Formula  Symmetry  Functional  Average electron effective mass [m0]
Ag2AlBSe4  I-4  mBEEF  0.17